formula, case, method, remark, "Rh 3d5/2 binding energy (referenced to the Fermi level, calibrated to one measured line) [eV]", Rh 3d5/2 CLS relative to the substrate component [eV]
bare Rh(111) slab, "surface Rh atom (bonded to 9 Rh, and to N of the adsorbate; 0.1 Å above the adsorbate-free surface's top heavy atom) beside intact adsorbed HNMe2, coverage 1.01 per nm²", PBEsol ΔSCF on r²SCAN+rVV10 geometries, "its lab check passed, but had no case like this", 307.14, -0.08